{"formula": "Gd4LuSc3O12", "sg": "P-1", "xc": "HSE06", "calculated lowest direct bandgap [eV]": 5.47, "calculated E_gap with SO coupling [eV]": 5.40}
{"formula": "Pd4InAl", "sg": "Pmn21", "case": "(010) surface", "xc": "r2SCAN+rVV10", "specific surface energy [J m⁻²]": 1.77}
{"formula": "Th2GeTe", "sg": "R-3m", "xc": "r²SCAN", "bulk modulus K [GPa]": 81}
{"formula": "Ni8IrAl8Si2", "sg": "R3m, no. 160", "xc": "r²SCAN", "theoretical density [g cm⁻³]": 6.65, "decomposition energy (negative if stable) [meV/atom]": 35, "atomization energy per atom [eV/atom]": 4.98, "N(EF) [per eV per atom]": 0.30}
{"formula": "Hf3CoIrCuInSb2 (10-12)", "sg": "P3m1, no. 156", "case": "ISPIN = 1", "xc": "r²SCAN", "remark": "may be polar", "specific surface energy [J m⁻²]": 1.88}
{"formula": "antiperovskite Mg3AsN", "sg": "Pm-3m", "xc": "r2SCANh", "ΔEf [eV/atom]": -0.91}
{"formula": "As2Te2Se", "sg": "R-3m, no. 166", "xc": "optB86b-vdW", "cell volume per atom [Å³ per atom]": 26.6}
{"formula": "RbSbO2", "sg": "C2/c, no. 15", "xc": "r²SCAN", "theoretical density [g cm⁻³]": 4.71, "decomposition energy (negative if stable) [meV/atom]": -37, "atomization energy per atom [eV/atom]": 3.88}
{"formula": "ordered Hg0.25Zn0.75Se0.75S0.25", "sg": "Cm, no. 8", "xc": "HSE06 with spin-orbit coupling", "calculated bandgap energy [eV]": 1.71}
{"formula": "MnNi2CdSn", "sg": "P3m1, no. 156", "xc": "r²SCAN", "cell volume per atom [Å³ per atom]": 16.2}
{"formula": "GeSb2Se4 (0001)", "sg": "R3m, no. 160", "xc": "r2SCAN+rVV10", "specific surface energy [J m⁻²]": 0.18}
{"formula": "ordered inverse spinel Mg2TiO4", "case": "interstitial H atom (H(i))", "xc": "derived from HSE06, and from the study of a defect (r2SCAN, against HSE06's band edges, with one trapped carrier's self-interaction removed), and from the study of a defect (r2SCAN, against HSE06's band edges)", "defect formation energy of hydrogen in the +1 charge state at the hydrogen donor transition level [eV]": 1.98}
{"formula": "CoNi2Cu4", "sg": "I4/mmm, no. 139", "xc": "r²SCAN", "remark": "the magnetic order is undecided", "net spin moment [Bohr magnetons per atom]": 0.00}
{"formula": "Ti9O17", "sg": "Cm, no. 8", "xc": "r²SCAN", "theoretical density [g cm⁻³]": 3.91, "decomposition energy (negative if stable) [meV/atom]": 47, "atomization energy per atom [eV/atom]": 6.73, "N(EF) [per eV per atom]": 0.11}
{"formula": "HfNb2C3", "sg": "Immm", "case": "(103) surface", "xc": "r²SCAN", "specific surface energy [J m⁻²]": 1.66}
{"formula": "Tl16SrLa15Ti15VO64", "sg": "P4mm, no. 99", "xc": "r2SCAN+U+rVV10", "cell volume per atom [Å³ per atom]": 14.8}
{"formula": "rutile-type CrO2", "xc": "PBEsol", "largest atom-resolved magnetic moment [μ_B]": 1.70, "magnetization [T]": 0.84, "modulus of the electron spin polarization P(EF) [%]": 100, "energy change from FM to the most stable non-FM ordering [meV per magnetic atom]": 23, "measured": "saturation magnetisation 0.647 T (rutile, 293 K)"}
{"formula": "SmPt3Ge (201)", "sg": "P4/nmm, no. 129", "xc": "RPBE", "RPBE molecular adsorption energy of CO2 [eV]": -0.18}
{"formula": "Bi2Te3", "sg": "C2/m, no. 12", "xc": "r2SCAN+rVV10", "net spin moment [Bohr magnetons per atom]": 0.00}
{"formula": "Sc7GaN7", "sg": "P4/mmm, no. 123", "xc": "r²SCAN", "remark": "the magnetic order is undecided", "largest atom-resolved magnetic moment [μ_B]": 0.07, "magnetization [T]": 0.02, "modulus of the electron spin polarization P(EF) [%]": 9}
{"formula": "Ni2PtIrO8", "sg": "Cmmm, no. 65", "xc": "r²SCAN", "net spin moment [Bohr magnetons per atom]": 0.00}
{"formula": "CuBS2", "sg": "I-42d", "xc": "r²SCAN", "theoretical density [g cm⁻³]": 4.09, "decomposition energy (negative if stable) [meV/atom]": -15, "atomization energy per atom [eV/atom]": 4.43}
{"formula": "Mn7Si2B6", "sg": "Cmmm, no. 65", "xc": "r²SCAN", "remark": "the magnetic order is undecided", "largest atom-resolved magnetic moment [μ_B]": 2.27, "magnetization [T]": 0.92, "modulus of the electron spin polarization P(EF) [%]": 4, "energy change from FM to the most stable non-FM ordering [meV per magnetic atom]": -10}
{"formula": "LiRh3O6", "sg": "C2/m, no. 12", "xc": "r²SCAN", "cell volume per atom [Å³ per atom]": 11.4}